Computed values

gaseous Ru(chd)(CO), name: carbonyl(1,3-cyclohexadiene)ruthenium by B2GP-PLYP-D3(BJ)//ωB97X-D3(BJ) (remark: not checked against measurements) => vertical ionization potential 7.51 eV, adiabatic ionization energy 6.95 eV, vertical electron affinity 0.57 eV, EA (adiabatic) 0.81 eV, E(neutral) − E(anion) at the anion's equilibrium geometry 0.91 eV
SnCl3⁺ + O2CH + 2e⁻ channel in electron ionization of gas-phase SnCl3(O2CH) by PBE0-D3(BJ)//ωB97X-D3(BJ) (remark: not checked against measurements) => thermochemical onset at 0 K 12.07 eV
F-containing amorphous HfO2 (restructured, HF uptake of 5.0 molecules nm⁻²), removal of one surface atom as HfF4(g), surface unit cell of 1.20 nm² by RPBE//r2SCAN+rVV10 (remark: not checked against measurements; a rebuilt layer, which a real surface needn't reach; an upper bound; one patch of a glass that a learned potential made) => ΔE_removal at the most favorable site found, with any ligands drawn from the surface 1.80 eV
HBr adsorption complex on clean Cu(111), coverage 1.14 per nm², reacted: split into Br (on Cu) and H (on Cu), 1 Br-H bond opened by vdW-DF2 (remark: the same calculation in r2SCAN+rVV10 missed its lab check; other products may be lower) => adsorption energy of the reacted state relative to the gas-phase molecule (negative if exothermic) -1.13 eV
cubic zinc-blende AlN with Zr substituted on 12.5% of the cation sites and 4.17% of the cation sites left vacant for charge compensation, fully relaxed Al40Zr6N48 supercell, one special quasi-random structure by r2SCAN+rVV10 => average volume per cation 21.79 Å³
O vacancy with added 2 F near the interface of orthorhombic Hf0.5Zr0.5O2(100) on amorphous SiO2, 0.3 Å from interface 1, on the orthorhombic Hf0.5Zr0.5O2 side by r²SCAN (remark: one site in one model; the defect moves or rebonds away from this site; not checked against measurements) => binding energy (positive if bound) relative to 2 separate atoms of interstitial F 5.9 Å into the amorphous SiO2 (Fermi level at the VBM of orthorhombic Hf0.5Zr0.5O2) 2.19 eV
Ge in place of one Al atom in the top plane of the Al-terminated RuAl(100) surface by RPBE on rescaled rev-vdW-DF2 geometries (remark: the same calculation in rev-vdW-DF2 missed its lab check on pure metals) => E_f(Ge_Al) with respect to solid Ge and Al 0.55 eV, ΔE_seg (this site minus the equivalent site at 5.8 Å depth) -0.01 eV
amorphous In-Ga-Zn-O (In:Ga:Zn = 1:3:2), O atom (neighbours Zn at 1.96 Å (which has 4 O), Ga at 1.98 Å (6 O), In at 2.19 Å (5 O), Zn at 2.28 Å (5 O)), pristine, quenched model 1, 1 eV broadening, energies calibrated against the measured ZnO peak by r2SCAN with half a core hole (remark: such values missed their lab check; a learned potential made the glass) => O K-edge absorption threshold (taken at a cross-section of 0.25 Mb) 531.86 eV, center of mass of the O K-edge XAS spectrum between 528 and 548 eV 538.76 eV, photon energy of the 1st of 3 absorption maxima at the oxygen K edge 535.0 eV, O K-edge NEXAFS peak energy (2nd peak out of 3) 537.7 eV, energy position of peak 3 of 3 in the O K-edge absorption spectrum 539.7 eV